First-principles data

When WTeS on HfSe2 is calculated with r2SCAN+rVV10 with HSE06 band edges (remark: this method failed a lab check: barrier for holes), the hole barrier from the lower sheet into the upper is 0.153 eV.
When a PbO/PtS2 heterobilayer is calculated with r2SCAN+rVV10 with HSE06 band edges (remark: this method failed a lab check: barrier for holes), the hole barrier from the lower sheet into the upper is -1.10 eV.
When an In2Se3-oct/BiITe heterobilayer is calculated with r2SCAN+rVV10 with HSE06 band edges (remark: this method failed a lab check: barrier for holes), the hole barrier from the lower sheet into the upper is 0.989 eV.
We ran r2SCAN+rVV10 with HSE06 band edges on a WTeSe/MoSTe heterobilayer (remark: this method failed a lab check: barrier for holes) and found that its hole barrier from the lower sheet into the upper is 0.592 eV.
When a ZrNBr/HfNBr heterobilayer is calculated with r2SCAN+rVV10 with HSE06 band edges (remark: this method failed a lab check: barrier for holes), the hole barrier from the lower sheet into the upper is 0.0149 eV.
We ran r2SCAN+rVV10 with HSE06 band edges on a WS2/BiOI heterobilayer (remark: this method failed a lab check: barrier for holes) and found that its hole barrier from the lower sheet into the upper is -0.938 eV.
When a GeI2/WSe2 heterobilayer is calculated with r2SCAN+rVV10 with HSE06 band edges (remark: this method failed a lab check: barrier for holes), the hole barrier from the lower sheet into the upper is 1.02 eV.
When a PtTeSe/ZrS2 heterobilayer is calculated with r2SCAN+rVV10 with HSE06 band edges (remark: this method failed a lab check: barrier for holes), the hole barrier from the lower sheet into the upper is -1.26 eV.